Calculated properties

β-ZrF4(100) with one added ZrF4 unit, reaction Zr(CH3CN)* + 4 F* → ZrF4(CH3CN)(g) at the added Zr atom (originally bonded to 6 F), lateral cell area of 1.54 nm²
functional: RPBE//r²SCAN+rVV10
remark: not checked against measurements
desorption energy of the etch product: 0.33 eV

alpha-AlF3 (01-12), 6-fold coordinated site, reaction Al(C2H5)2* + F* → Al vacancy + AlF(C2H5)2(g) at a top Al atom (originally bonded to 6 F), lateral cell area of 1.92 nm²
functional: rev-vdW-DF2//r²SCAN+rVV10
remark: not checked against measurements; a state may be metastable
desorption energy of the etch product: 3.28 eV

β-ZrF4(100) surface, reaction Zr(OH)4* → Zr vacancy + Zr(OH)4(g) at a top Zr atom (originally bonded to 6 F), lateral cell area of 1.54 nm²
functional: ωB97M-V//r²SCAN+rVV10
remark: not checked against measurements
desorption energy of the etch product: 4.36 eV

LaCl3(10-10), reaction La(acnac)* + 2 Cl* → La vacancy + LaCl2(acnac)(g) (acnac = 4-iminopent-2-en-2-olate) at a top La atom (originally bonded to 8 Cl), lateral cell area of 1.96 nm²
functional: rev-vdW-DF2//r²SCAN+rVV10
remark: not checked against measurements
desorption energy of the etch product: 4.22 eV

MnCl2(10-14), reaction Mn(HCOO)* + Cl* → Mn vacancy + MnCl(HCOO)(g) at a top Mn atom (originally bonded to 5 Cl), lateral cell area of 1.58 nm²
functional: r²SCAN+rVV10
remark: not checked against measurements
desorption energy of the etch product: 2.90 eV